{"formula": "PdCd2In", "sg": "No. 216", "xc": "r²SCAN", "volumetric mass density [g/cm³]": 9.66, "E_hull (compound itself excluded from the hull) [meV/atom]": 158, "cohesive energy per atom [eV atom⁻¹]": 2.34, "DOS at the Fermi level [per eV per atom]": 0.22}
{"formula": "Sc3Ni4Si4", "sg": "Immm", "xc": "r²SCAN", "volumetric mass density [g/cm³]": 5.16, "E_hull (compound itself excluded from the hull) [meV/atom]": -1, "cohesive energy per atom [eV atom⁻¹]": 5.35, "DOS at the Fermi level [per eV per atom]": 0.43}
{"formula": "double perovskite Ba2YTaO6", "sg": "No. 225", "xc": "r²SCAN", "volumetric mass density [g/cm³]": 7.03, "E_hull (compound itself excluded from the hull) [meV/atom]": -84, "cohesive energy per atom [eV atom⁻¹]": 6.80}
{"formula": "Mg2CdZn2Te5", "sg": "No. 119", "xc": "r²SCAN", "volumetric mass density [g/cm³]": 4.83, "E_hull (compound itself excluded from the hull) [meV/atom]": 15, "cohesive energy per atom [eV atom⁻¹]": 2.63}
{"formula": "NdCu4Ag", "sg": "No. 216", "xc": "r²SCAN", "volumetric mass density [g/cm³]": 9.07, "E_hull (compound itself excluded from the hull) [meV/atom]": -13, "DOS at the Fermi level [per eV per atom]": 0.43}
{"formula": "Ti4SiC2", "sg": "No. 63", "xc": "r²SCAN", "volumetric mass density [g/cm³]": 4.43, "E_hull (compound itself excluded from the hull) [meV/atom]": 143, "cohesive energy per atom [eV atom⁻¹]": 6.30, "DOS at the Fermi level [per eV per atom]": 0.41}
{"formula": "Sc2SbTe", "sg": "No. 166", "xc": "r²SCAN", "volumetric mass density [g/cm³]": 5.51, "E_hull (compound itself excluded from the hull) [meV/atom]": 34, "cohesive energy per atom [eV atom⁻¹]": 4.45, "DOS at the Fermi level [per eV per atom]": 0.53}
{"formula": "Ni13Zn3", "sg": "No. 38", "xc": "r²SCAN", "volumetric mass density [g/cm³]": 9.13, "E_hull (compound itself excluded from the hull) [meV/atom]": 29, "cohesive energy per atom [eV atom⁻¹]": 4.12, "DOS at the Fermi level [per eV per atom]": 1.02}
{"formula": "La6Pt4Bi", "sg": "No. 63", "xc": "r²SCAN", "volumetric mass density [g/cm³]": 9.07, "E_hull (compound itself excluded from the hull) [meV/atom]": 29, "cohesive energy per atom [eV atom⁻¹]": 5.57, "DOS at the Fermi level [per eV per atom]": 0.59}
{"formula": "Y4Ir7Ge6", "sg": "No. 229", "xc": "r²SCAN", "volumetric mass density [g/cm³]": 12.15, "E_hull (compound itself excluded from the hull) [meV/atom]": -71, "cohesive energy per atom [eV atom⁻¹]": 6.21, "DOS at the Fermi level [per eV per atom]": 0.30}
{"formula": "MnFe4SiB2", "sg": "No. 140", "xc": "r²SCAN", "volumetric mass density [g/cm³]": 6.90, "E_hull (compound itself excluded from the hull) [meV/atom]": 30, "cohesive energy per atom [eV atom⁻¹]": 5.14, "DOS at the Fermi level [per eV per atom]": 0.49}
{"formula": "orthorhombic Sr2Ge", "xc": "optB86b-vdW", "volumetric mass density [g/cm³]": 4.18, "E_hull (compound itself excluded from the hull) [meV/atom]": -52}